Computed values

| compound | symmetry | functional | lightness (L*) | a* | b* | CIELAB chroma C* |
|---|---|---|---|---|---|---|
| Ru2ZnSi | Fm-3m | r2SCAN meta-GGA | 63 | 9 | -13 | 16 |